DFT results

Compound	Space group	System	Functional	Remark	Result
decomposition of SiH2Cl2* to SiH2Cl* + Cl* on Co/Si-terminated CoSi(100) preloaded with 1.9 (EtCp)/nm²	-	slab area 1.56 × 10⁻¹⁴ cm² per cell	optB88-vdW//rev-vdW-DF2	the same calculation in rev-vdW-DF2 missed its lab check on clean surfaces' barriers; the barrier may be too high, as the path starts above the reactants' lowest state; the clean surface's value is doubtful; the clean surface's cell may differ in width	energy of the transition state less that on the clean surface, both relative to the gas 0.09 eV
WO3	P21/c, no. 14	nickel interstitial defect	r²SCAN	this charge state isn't settled	distance from the Ni atom to its nearest neighbour, O (charge +4) 1.85 Å; distance from the Ni atom to its nearest neighbour, O (charge +3) 1.77 Å; distance from the Ni atom to its nearest neighbour, O (charge +2) 2.08 Å; distance from the Ni atom to its nearest neighbour, O (charge 0) 2.05 Å
(101)-oriented α-cristobalite SiO2 with a single-silanol surface concentration of 4.9 × 10¹⁴ cm⁻²	-	C atom (in C2H7O3Si; bonded to 3 H and Si; one of 2 alike) of the adsorbed product of the step O-SiHMe2* + O3 → O-SiMe2(OOOH)* (earlier: SiH2Me2 binds at O-H and loses H as H2), θ = 0.61 nm⁻²	r2SCAN on r2SCAN+rVV10 geometries	the product may have lower forms	Bader charge of C (ground state) -0.74 e; Bader charge of C (with the core hole, counting its charge) -1.43 e; adsorbate's gain of Bader electrons with the core hole (which overstates the charge transfer) 0.08
reaction Sc(N(CH3)2)* → Sc* + N(CH3)2* on Sc/Si-terminated ScSi(010) (axes c < a < b)	-	-	RPBE//rev-vdW-DF2	this method puts whole depositions too far uphill	reaction energy (each species adsorbed separately) 0.81 eV
F-terminated m-HfO2(-111) (18.3 F nm⁻²)	-	surface Hf atom (bonded to 4 O and 4 F; 2.4 Å below the adsorbate-free surface's top heavy atom; one of 3 alike) beside intact adsorbed Sn(NMe2)4, θ = 0.76 nm⁻²	r2SCAN on r2SCAN+rVV10 geometries	the surface is metastable, as it has a lower form; a bond of the surface opens	Bader charge of Hf (ground state) 2.72 e; Bader charge of Hf (with the core hole, counting its charge) 2.89 e; range of the initial-state Hf 4f7/2 shifts over the like atoms (highest less lowest) 0.19 eV
MgO(100), initially bare, with O swapped for 2 F at 0.7 nm⁻²	-	recoil ejection of MgF from the surface, MgF (bridging ligands included) kicked normal to and out of the surface, 4 Mg-O, 1 Mg-F and 1 F-Mg bonds to the surface, Mg lying 1.41 Å below the top atom, 1.41 nm² lateral cell, 0 K	HSE06 on r2SCAN geometries	not checked against measurements	frozen-atom removal energy (to take neutral MgF far away with every atom frozen) 9.23 eV
the reaction Ir(EtCp)(cod)* → Ir(cyclo[CCH2CH2CHCHCH2CH2CH])(EtCp)* + H* on Ir(111) precovered with 5.6 CO per nm²	-	1.61 nm² cell, cod: 1,5-cyclooctadiene	rev-vdW-DF2	the barrier may be too high, as the path starts above the reactants' lowest state	C-H distance in the transition state (breaking bond) 1.72 Å; magnitude of the transition state's imaginary frequency (rigid slab) 825 cm-1; net Bader charge on the adsorbate in the transition state 0.35 e; zero-point correction to the forward barrier -0.23 eV
gas-phase dissociation CrO2(OiPr)2 → CrO(OiPr)2 + O	-	-	ωB97M-V//ωB97X-D3(BJ)	not checked against measurements; the double hybrid and the other functionals disagree	bond dissociation energy at 0 K 4.04 eV
aqueous conversion of [Ge(C6H5O7)]⁻ (distorted trigonal pyramidal, singlet, ligand bound by 1 alcohol O and 2 carboxyl O, protonated at carboxyl O) to [Ge(C6H6O7)(OH)]⁻ (trigonal pyramidal, singlet, ligand bound by 1 alcohol O and 1 carboxyl O, protonated at carboxyl O ×2)	-	balanced by liquid water; ligand, in any protonation state: citrate	LC-ωPBE-D3(BJ)/SMD//B3LYP-D4 with no outer waters	not checked against measurements	standard Gibbs energy change at 25 °C 25.2 kJ/mol
Cl loss from SiCl2OCH3* to give SiClOCH3* and Cl* on the Si-terminated (210) facet of HfSi (axis convention b < c < a)	-	-	harmonic transition-state theory on rev-vdW-DF2	this method missed its lab check on barriers	log10 of the forward rate constant in s⁻¹ (200 °C) 12.4; log10 of the forward rate constant in s⁻¹ (300 °C) 12.5; log10 of the forward rate constant in s⁻¹ (400 °C) 12.5; log10 of the backward rate constant in s⁻¹ (300 °C, per site at unit coverages) 10.4
amorphous In2O3	-	O atom (bonded to 4 In; to 3 In without the defect; 3.40 Å from the defect) at an O vacancy with one H 3.8 Å away (charge -1; as H on metal; the missing O was bonded to 3 In; the metals nearest to the vacant site are In at 1.8 Å, In at 1.9 Å, In at 2.2 Å, In at 3.5 Å and In at 3.5 Å)	r²SCAN	such values missed their lab check; a learned potential made the glass; it may ionize in a larger cell; metals trap two of the electrons, and in HSE06 such forms are almost never as stable as charge +1	quadrupole coupling C_Q of ¹⁷O -2.76 MHz; field-gradient asymmetry η 0.85
amorphous InGaO_x (In/Ga = 1/2)	-	O atom (bonded to 2 In and 1 Ga; to 1 In and 2 Ga without the defect; 1.91 Å from the defect) at an O vacancy (charge +2; the missing O was bonded to 2 In and 2 Ga; nearest metals In at 2.0 Å, Ga at 2.3 Å, Ga at 2.4 Å, In at 2.5 Å and In at 3.5 Å)	r²SCAN	not checked against measurements; a learned potential made the glass; without the cell's charged background, about 0.2 eV higher per unit of positive charge; with the core hole its sign may differ	initial-state O 1s binding-energy shift (relative to its element's mean in the defect-free film) -0.31 eV; initial-state O 1s binding-energy shift (relative to the same atom without the defect) 0.18 eV
Cu	Fm-3m, no. 225	substitutional Ni-F pair (both on Cu sites), periodic simulation cell of 108 sites	PBEsol on rescaled r2SCAN geometries	the same calculation in r2SCAN missed its lab check on indium's pairs in Cu and Ag	binding energy (of the most stable configuration found, positive if they attract) -0.003 eV
silicon vacancy close to the interface between a SiO2 overlayer and 4H-SiC(1-100)	-	2.1 Å inside the 4H-SiC as measured from interface 2, site with 4 bonds to C	HSE06	one site in one model; the defect moves or rebonds away from this site; includes a wider rearrangement of the stack; this method missed its lab check; includes rebonding	mass-weighted displacement ΔQ between the charge states (0/-2) 15.7 amu^½ Å
Mg_5 cluster supported on a MoSe2 monolayer	-	most favorable adsorption geometry found, cluster unreacted with the surface	PBEsol	the same calculation in r2SCAN+rVV10 missed its lab check	binding energy per atom against isolated adatoms (positive if bound) 0.45 eV; energy per atom relative to the bulk metal 0.84 eV; binding energy per atom against free atoms (positive if bound) 0.88 eV; energy to split into adsorbed clusters of 3 and 2 atoms 0.80 eV
reaction Ru(C6H6)(chd)* → Ru(cyclo[CH2CHCHCHCHCH])(C6H6)* + H* on Al/Ru-terminated RuAl(110)	-	chd: 1,3-cyclohexadiene	RPBE//rev-vdW-DF2	the barrier may be too low, as DFT didn't follow the whole path; the reactant is unbound in this method, so this means little	activation barrier from the adsorbed reactant 0.54 eV
MoOF4 on Al/Mo(110) at an Al precoverage of 14.3 atoms/nm²	-	slab area 1.12 × 10⁻¹⁴ cm² per cell	rev-vdW-DF2	this method missed its lab check on clean surfaces; an adsorbed state may be short-lived; it may split as it lands	adsorption energy (negative if bound) -3.28 eV; change in adsorption energy from the clean surface (positive if weaker) 0.32 eV
amorphous InGaZnO4 with a surface OH density of 6.9 nm⁻²	-	C atom (bonded to 2 H, N and C) of intact adsorbed (3-dimethylaminopropyl)dimethylindium, θ = 0.86 nm⁻²	r2SCAN ΔSCF on r2SCAN+rVV10 geometries	not checked against measurements; one small patch, and a learned potential made the glass; the surface is metastable, as it has a lower form; partly dissociated, with a bond stretched by over 18%; a bond of the surface opens	core-level C 1s binding-energy shift (relative to C bonded to 2 H, N and C in gaseous InMe2(dmp)) -1.05 eV; initial-state part of the C 1s shift (relative to C bonded to 2 H, N and C in gaseous InMe2(dmp)) -0.04 eV; final-state (screening) part of the C 1s shift (relative to C bonded to 2 H, N and C in gaseous InMe2(dmp)) -1.01 eV
WC	P-6m2	dissolved Os, rich limits set by the pure elements or spontaneous vacancies, ignoring other compounds	RPBE on r2SCAN geometries	the same calculation in r2SCAN missed its lab check	equilibrium activation energy of diffusion by W vacancies, from its most stable site (W-rich) 9.85 eV; equilibrium activation energy of diffusion by W vacancies, from its most stable site (C-rich) 9.45 eV
clean monoclinic ZrO2(-111) surface	-	Ti atom (bonded to 4 Cl, and to O of the surface) of intact adsorbed TiCl4, θ = 0.75 nm⁻²	HSE06 ΔSCF on r2SCAN+rVV10 geometries	its lab check passed, but had no case like this; its calibration, in a metal, may not carry over; less sure, as electrons probably drifted into a level that the hole pulls down; less sure for a transition metal in a compound	core-level Ti 2p3/2 binding energy (from the vacuum level of the adsorbate-free surface, calibrated to one measured line) 463.40 eV
parallel-aligned van der Waals bilayer of WGe2N4 with an AbBcBbA bottom layer and a BcCaCcB top layer	-	stacking notation starts at the bottom, capitals mark anions	rev-vdW-DF2 with spin-orbit coupling	not checked against measurements	theoretical band gap 1.12 eV
CCHCHCHCHC(a) → CCHCHCHCC(a) + H(a) on the Pt(111) facet	-	-	RPBE//rev-vdW-DF2	-	activation barrier from the adsorbed reactant 1.48 eV
Y-doped In2O3 (Ia-3, 4.8×10²⁰ cm⁻³, 1.56% of In sites substituted)	-	ordered neutral dopants, site coordinated by 6 O, undoped-host r2SCAN lattice, point symmetry 2	r²SCAN	not checked against measurements; another form is close in energy, and other methods may prefer it	linear lattice strain per dopant density 1.58 Å³; theoretical change in the band gap from the dopants' lattice strain alone -0.013 eV
a (110) superlattice of perovskite CaTiO3 and CaZrO3	-	1 and 1 cation planes in turn, stress-free, space group P21/c	HSE06 on r2SCAN+rVV10 geometries	not checked against measurements	theoretical band gap 4.99 eV